Simulation summary

* AlAs6In5 (#8), uniaxial [010] strain of +2%: PBEsol longest distance from In to its first shell of neighbours 2.664 Å, mean transverse strain -0.582 %